First-principles data

Within scalar-relativistic ωB97M-V, an isolated neutral Zr–In atom pair (different orbitals for different spins, lowest state found) (remark: unlike r2SCAN's) is found to have a 2M_S at R = 1.2 Å of 3, a 2M_S at R = 1.3 Å of 3, a 2M_S at R = 1.4 Å of 3, a 2M_S at R = 1.5 Å of 1, a 2M_S at R = 1.6 Å of 1 and a 2M_S at R = 2 Å of 1.

Within ωB97M-V//ωB97X-D3(BJ), the reactant complex of the gas-phase protolysis Co(tmeda)Cl2 + HCOOH → Co(tmeda)(HCOO)Cl + HCl (quartet; tmeda: tetramethylethylenediamine) (remark: not checked against measurements) is found to have a ΔH_298 with respect to the isolated reactants of -58.5 kJ/mol.

Within HSE06 on r2SCAN geometries, a Ga atom (neighbours O at 1.79, 1.85, 1.86 and 1.88 Å; nearest metal Ga at 2.99 Å; 2.33 Å from the defect) at interstitial H (charge +1; as a hydroxyl; nearest metals Ga at 2.3 Å, Zn at 2.6 Å, Zn at 2.7 Å, Ga at 2.9 Å and In at 3.1 Å) in low-density amorphous InGaZnO4 (5.53 g/cm³) (remark: such values missed their lab check; a learned potential made the glass) is found to have a ⁷¹Ga quadrupole coupling C_Q (eQV_zz/h) of -19.2 MHz and a quadrupole asymmetry parameter η of 0.43.

the splitting of the Si–Si linkage of SiH3-SiH3 (a cluster representing silicon) by NH3 dissolved in water (3 additional explicit water molecules, 1 M etchant, direct pathway without adduct formation) was studied in DLPNO-CCSD(T)/CBS//B3LYP-D4 plus ωB97M-V/SMD solvation (remark: this method missed its lab check; no saddle was found, so a constrained structure stands in for it), where its ΔG(TS1) vs. separated reactants (Si-N forms, Si-Si breaks, 25 °C) equals 147.8 kJ/mol.